Calculated properties

DFT (LDA) gives Ni6BSn2 [P-62m] a theoretical E_gap of 0.00 eV. EAM (force field) gives Co2 Fe5 Ni2 Pt1 [P4/mmm, No. 123] (remark: doubtful: it relaxed to a cell whose proportions differ from the given one's by over 8%) an elastic stiffness coefficient c44 of 116.5 GPa and an isotropic Poisson ratio (VRH) of 0.338.